Simulation summary

crystal	symmetry	case	theory	remark	result
Sr2AuIn3	Cm	Cd substituting for In (site 3 of 3), 1 in 12	DFT-HSE06	-	DOS near EF (about ±0.4 eV) 0.393 states/eV per atom
CaCu₂Zn₂	I4/mmm, no. 139	-	HSEsol	-	calculated Eg 0.00 eV
RhAuCu₂	P4/mmm, no. 123	V_Au (q = 0), 32-atom cell, from the pure elements	DFT-PBEsol	-	ΔEf 1.18 eV
ZnIn₂SnAs₄	I-42m, no. 121	Ge_As, 1 in 16	DFT-r2SCAN	-	substitution energy E_sub 1.29 eV
(110) ZrPtZnIn surface	F-43m, no. 216	4.6 Å film	DFT-PBEsol	-	DOS near EF (about ±0.2 eV) 0.966 states/eV per atom
Ti2WPd3Ge3	Amm2	neutral Ge vacancy (next to 6 Pd, 2 Ti and 1 W), 36-atom cell, from the pure elements	DFT-PBEsol	-	ΔEf 1.60 eV
IrSn2	Fm-3m	W substituting for Sn, 1 in 16	DFT-HSE06	-	DOS near EF (about ±0.4 eV) 0.286 states/eV per atom
MgCdS₂	P-4m2, no. 115	Au_Mg, 1 in 8	OFR2	doubtful: it includes the strain energy of another functional's geometry	substitution energy E_sub 4.09 eV
MgZr4Rh5	P4/mmm	(110) surface, 9.2 Å film	r²SCAN+rVV10	-	E_surf 1.75 J m-2
Nb₃V₃Mo₆Si₄	P1, no. 1	-	PET-MAD-S 1.6 (machine-learned potential)	-	Voigt–Reuss–Hill shear modulus 123.5 GPa; E_Hill 305.1 GPa; ω_max(Γ) of the simulation cell 364.5 1/cm; alloy formation enthalpy from the R32 parent compounds V₃Mo₃Si₂ and Nb₃Mo₃Si₂ 26.03 meV/atom; Poisson's ratio (Voigt–Reuss–Hill average) 0.235; longitudinal sound velocity vl (polycrystalline) 6.688 km s⁻¹
Sc₆IrAg₅	Cmmm, no. 65	-	DFT-r2SCAN	-	cell volume per atom 19.3 A^3/atom
RuRhPtAl₃	Amm2, no. 38	V_Al (q = 0) (next to 6 Al, 2 Pt, 4 Rh and 2 Ru), 24-atom cell, from the pure elements	DFT-PBEsol	-	ΔEf 2.94 eV